Simulation summary

Ga2S2Te [I41md], -3% biaxial strain in the (110) plane, other dimensions held / r2SCAN / hole effective mass (harmonic mean over directions): 0.530 m0
Re1 Te4 W1 [Pmmn, No. 59] / HSE06 / calculated bandgap energy: 0.00 eV
ordered Ba0.75Sr0.25NiO2 [Imm2, No. 44], uniaxial strain ∥ [001]: +1% / PBEsol / strain energy: 0.517 meV/atom / uniaxial stress (tension positive): 1.307 GPa
carbon dioxide [P4_2/mnm, No. 136] / LDA / lowest zone-centre optic mode frequency (negative when imaginary): 114.2 cm^-1
La2Ni2O7 [Fd-3m] / HSE06 / calculated smallest direct gap: 1.397 eV / G_H: 89.68 GPa / Young's modulus E in the Hill approximation: 231.4 GPa / C11: 275.1 GPa / C12: 138.1 GPa / C44: 107.4 GPa
Hf1 Si1 W1 [P-62m, No. 189] / optPBE-vdW / V/N: 16.7 Å3/atom
CaAg6Sb2 [P4/mmm] / HSEsol+SOC / calculated bandgap energy: 0.00 eV
Al1 Co3 Rh1 Ti3 [C222_1, No. 20] / PET-OMat-S (machine-learned potential) / E_form: -0.57 eV atom⁻¹
CuAlTe2 [I-42d], -3% biaxial strain in the (001) plane / PBEsol / V/N: 26.2 Å3/atom
Nb4Sn3 [I4/mmm] / r2SCAN / E_form: -0.15 eV atom⁻¹
TlGaF6 [R-3] / HSE06 / m_e*: 0.54 m0
KGaBr6 [P1] / HSEsol (remark: doubtful) / hole effective mass (harmonic mean over directions): 2.733 m0
Cu1 O4 Pt1 [I4_1md, No. 109] / HSE06 / magnetic moment per atom: 0.50 μ_B/atom
Li2RaGeSe4 [I-42m], -1.6% uniaxial strain along [100] / r2SCAN / m_e*: 0.42 m0
C14H8Se2 [P2_1/c, No. 14], using the C14H8S2 cell parameters / PET-OMAD-S+D3(BJ) (machine-learned potential) / G_H: 7.40 GPa / Young's modulus E in the Hill approximation: 19.62 GPa / Poisson's ratio (Voigt–Reuss–Hill average): 0.327
Co1 Nb1 O6 Pb2 [Fm-3m, No. 225] / PET-OMat-S (machine-learned potential) / V/N: 12.5 Å3/atom
Mn2CoGa3 [P4/mmm] / PBEsol / density of states N(E) averaged over approximately E_F ± 0.4 eV: 0.560 states/eV per atom / highest spin magnetic moment among all atomic sites: 2.430 μB
Ge1 Pt1 S2 Te2 [P-3m1, No. 164] / vdW-DF-C09 / E_form: -0.36 eV atom⁻¹
LaSmRh4Si4 [Cmmm], -0.5% biaxial strain in the (010) plane / PBEsol / V/N: 16.7 Å3/atom
Ni2V2O7 [C2/c] / HSE12s (remark: not the ground state) / calculated bandgap energy: 4.03 eV
Al5 Co1 Ni1 Ta1 [Pmm2, No. 25] / HSE06 / θ_D from elastic constants: 478.3 K
cadmium cyanamide [R-3m, No. 166], -1.6% isotropic strain within the (0001) plane / GLLB-SC / m_e*: 0.73 m0
La2 Na1 S1 Se3 Tl1 [P1, No. 1] / PET-MAD-S 1.6 (machine-learned potential) / v_t (polycrystal): 1.893 km/s / θ_D from elastic constants: 202.0 K
CsTaAs2O8 [C2/m], +1% biaxial strain in the (010) plane, other dimensions held / r2SCAN / strain energy: 0.176 meV/atom / mean in-plane stress (negative in compression): 0.475 GPa